Crystal, Space group, System, Method, Remark, Result
reaction of NH₂OH with SiH(OH)₂(SiH₃) in water to give SiH(OH)₂(ONH₂) and SiH₄, -, "1 M in pure H2O, no dissociation, no explicit solvent waters", ωB97M-V/C-PCM//B3LYP-D4, checked against only a few measurements, reaction Gibbs energy ΔrG at 25 °C -120.0 kJ mol⁻¹
ditantalum carbide (Ta₂C), P3̄m1, "V_Ta–B complex, B coordination: 1 C + 4 Ta, vacancy E_f included, B ref.: B₂H₆ with H₂ evolved, Ta ref.: pure element", r2SCAN+rVV10 on rescaled r2SCAN geometries, not checked against measurements, dissolution energy neglecting zero-point vibrations 4.44 eV; solution energy including r2SCAN zero-point energy 4.08 eV
gas-phase ion-pair formation e⁻ + PdMe2(PMe3) → PdMe(PMe3)⁺ + CH3⁻ + e⁻, -, -, PBE0-D3(BJ)//ωB97X-D3(BJ), not checked against measurements, thermochemical threshold Eth(0 K) 7.78 eV
a single Ni adatom on Ag(111) under 3% of biaxial compression, -, -, r2SCAN+rVV10, -, "shortest distance to an Ag atom at the most stable adsorption site 2.54 Å; perpendicular height over the clean surface's highest atom, in the most favorable site 1.92 Å; q_Bader at the most stable adsorption site 0.14 e; adatom local spin magnetic moment, magnitude, by Hirshfeld analysis at the energetically most favourable site 1.10 μ_B; hcp-hollow energy minus fcc-hollow energy 0.006 eV"
bare hexagonal La2O3(0001), -, "F atom (in F4S; bonded to S, and to La of the surface; F-S 1.58 Å, F-surface La 3.00 Å) of reacted SF6 (split into F4S (on La) and 2 × F (on La)), coverage 0.83 per nm²", r2SCAN ΔSCF on r2SCAN+rVV10 geometries, not checked against measurements; other products may be lower, initial-state contribution to the F 1s core-level shift relative to F bonded to S in gas-phase SF₆ 0.00 eV
wurtzite aluminium nitride, -, "pair made of a nitrogen monovacancy and a substitutional scandium impurity at the aluminum site, charge 0, spin 1/2, about Cs symmetry, nucleus: Al with 4 N at 1.87 to 1.90 Å, 5.35 Å from the atom with the most spin, mean of 2 alike", HSE, the isotropic part lacks core polarization, principal ²⁷Al hyperfine coupling of smallest magnitude 21.1 MHz; intermediate-magnitude principal value of the ²⁷Al hyperfine tensor 21.2 MHz; largest-magnitude principal value of the ²⁷Al hyperfine tensor 26.0 MHz
F/a-SiO₂ at 4.1 F atoms nm⁻², -, "N atom (bonded to 2 C and Hf; one of 3 alike) of intact adsorbed Hf(NEtMe)4, adsorbate coverage of 0.69 per nm²", PBEsol ΔSCF on r2SCAN+rVV10 geometries, "not checked against measurements; one small patch, and a learned potential made the glass; the surface is metastable, as it has a lower form", EB(N 1s) − EB(N 1s of N bonded to 2 C and one Hf in gaseous TEMAH) 0.58 eV
"barium-doped Hf₀.₅Zr₀.₅O₂ in the polar Pca2_1 phase, Ba on 3.12% of cation sites with compensating V_O on 1.56% of O sites", -, "(001) layer, -1% biaxial strain, one quasi-random Zr₁₆Hf₁₅BaO₆₃ structure, lowest polarization-inversion path found with no constraint on the path, 32 formula units", r2SCAN+rVV10, not checked against measurements, "energy barrier to polarisation reversal, ΔEb 32.6 meV per formula unit"
amorphous oxide of In and Zn in the atomic ratio 2:1, -, "In atom (with a share of the trapped electrons; neighbours O at 2.13, 2.18, 2.20 and 2.23 Å; nearest metal In at 2.85 Å; 1.86 Å from the defect) at an O vacancy holding one H (charge -1; as H on metal; the missing O was bonded to 3 In; nearest metals In at 1.9 Å, In at 2.0 Å, In at 2.7 Å, Zn at 3.0 Å and Zn at 3.1 Å)", HSE06 on r2SCAN geometries, "such values missed their lab check, which had only other elements; a learned potential made the glass; it may ionize in a larger cell; metals trap two of the electrons, and in HSE06 such forms are almost never as stable as charge +1", C_Q(¹¹⁵In) -179 MHz; quadrupolar asymmetry parameter ηQ 0.12
gaseous AlH2(SH), -, name: dihydrido(sulfanyl)aluminium, binary-encounter-Bethe (BEB) theory on Hartree-Fock orbitals with an ωB97M-V threshold, this method missed its lab check, maximum total electron-impact ionization cross section 7.94 Å²
TaI₅* scission to TaI₄* + I* on Al-terminated Al₃Ta (110) precovered by 5.7 I nm⁻², -, surface cell area 1.4 nm², optB88-vdW//rev-vdW-DF2, "the same calculation in rev-vdW-DF2 missed its lab check on clean surfaces' barriers; the layer rearranges into a higher form than its reference, and a lower one may exist; no saddle was found on the path; it binds differently on the clean surface", "coverage-induced shift of the proposed path's energy maximum (vs. clean surface, gas-phase reference) 2.19 eV"
HfSiO4, I41/amd, "Al on Si's site next to N on O's site, charge +1, spin 1/2, about C1 symmetry, nucleus: O with 1 Si at 1.63 Å and 2 Hf at 2.16 to 2.29 Å, 2.65 Å from the atom with the most spin", PBEsol on HSE06 geometries, this charge is never the stable one, a_iso(¹⁷O) -3.44 MHz; A_dip(¹⁷O) (A∥ = A_iso + 2A_dip) -3.44 MHz; quadrupolar coupling constant χ of oxygen-17 2.88 MHz; atomic spin population (Voronoi partitioning) 0.021 electrons
hexagonal germanium(IV) oxide, -, substitutional platinum impurity at the germanium site, HSE, "not converged with the cell's size; spin-orbit coupling matters here, and is left out; less sure for a partly filled d or f shell; a charge may not be stable; the carriers may be the host's own; the host's gap may be too narrow", (+4/+3) charge transition level above the VBM 0.15 eV; (+4/+3) charge transition level below the CBM 5.43 eV
bare monoclinic HfO2(001), -, "surface Hf atom (bonded to 5 O and H; 0.9 Å below the adsorbate-free surface's top heavy atom; one of 2 alike) beside reacted GeH4 (split into GeH3 (on O) and H (on Hf)), coverage 0.95 per nm²", r2SCAN ΔSCF on r2SCAN+rVV10 geometries, "its lab check passed, but had no case like this; the surface is metastable, as it has a lower form; its calibration, in a metal, may not carry over; other products may be lower; less sure for a transition metal in a compound", BE(Hf 4f7/2) relative to E_vac of the surface prior to adsorption (single-line experimental calibration) 22.11 eV
hydroxyl-covered monoclinic ZrO₂(1̄11) with a bridging OH density of 4.5 × 10¹⁴ cm⁻², -, "N atom (bonded to 2 H and N; donating an H bond to O) of intact adsorbed N2H4, adsorbate coverage of 0.75 per nm²", r2SCAN ΔSCF on r2SCAN+rVV10 geometries, not checked against measurements, N 1s binding energy shift relative to N bonded to 2 H and N in gas-phase N₂H₄ -0.99 eV; initial-state contribution to the N 1s core-level shift relative to N bonded to 2 H and N in gas-phase N₂H₄ 0.65 eV; final-state contribution to the N 1s core-level shift relative to N bonded to 2 H and N in gas-phase N₂H₄ -1.64 eV
elemental ruthenium (Ru), P6₃/mmc, "random substitution of ruthenium by niobium, c = 3.1/100 per lattice site", LDA on PBEsol geometries, -, N(EF) 0.81 states/(eV atom)